Compound  Symmetry  Case  Method  Result
TaSn2PtSe8  P3m1  Ga at the Sn position (site 2 of 2), 25% Ga-doped  MS1  density of states within about 0.4 eV of the Fermi energy 0.324 states/eV per atom
Fe2Al3Si  Fd-3m  Ga at the Si position, sublattice concentration 1/4  LDA  density of states within about 0.4 eV of the Fermi energy 0.603 states/eV per atom
YGa6Al  P4/mmm  -  LDA  density of states within about 0.4 eV of the Fermi energy 0.391 states/eV per atom
MgV6P4  P-6m2  C at the P position (6-fold site), sublattice concentration 1/12  r²SCAN+SOC  density of states within about 0.4 eV of the Fermi energy 0.749 states/eV per atom
zirconium tritelluride (ZrTe3)  P21/m  I at the Te position (site 1 of 3), sublattice concentration 1/24  rVV10  density of states within about 0.4 eV of the Fermi energy 0.328 states/eV per atom
eta-Ti4Ni2O  -  Cu at the Ni position, sublattice concentration 1/8  HSE06  density of states within about 0.4 eV of the Fermi energy 0.335 states/eV per atom; spin polarisation of the electronic states near the Fermi level 15.11 %; total spin magnetic moment of the cell 14.07 μ_B; largest local magnetic moment (spin contribution) 0.636 μ_B
Ba2SrRuO5  Immm  -  PBEsol  density of states within about 0.4 eV of the Fermi energy 0.384 states/eV per atom; spin polarisation of the electronic states near the Fermi level -11.34 %; largest local magnetic moment (spin contribution) 0.337 μ_B
hexagonal yttrium disilicide  -  Re at the Y position, 25% Re-doped  HSE06  density of states within about 0.4 eV of the Fermi energy 0.298 states/eV per atom
Ti2IrPtCu2Al2  P-4m2  Pb at the Al position, sublattice concentration 1/8  PBEsol  density of states within about 0.4 eV of the Fermi energy 0.496 states/eV per atom
La2AuAl7  P4mm  -  r²SCAN  density of states within about 0.4 eV of the Fermi energy 0.352 states/eV per atom
Ti6InBi  Amm2  neutral In-on-Ti antisite (site 4 of 4), 32-atom cell  HSE06  density of states within about 0.4 eV of the Fermi energy 0.759 states/eV per atom
Fe4RhPt  F-43m  -  SOGGA11  density of states within about 0.4 eV of the Fermi energy 1.221 states/eV per atom; spin polarisation of the electronic states near the Fermi level 27.92 %; largest local magnetic moment (spin contribution) 2.178 μ_B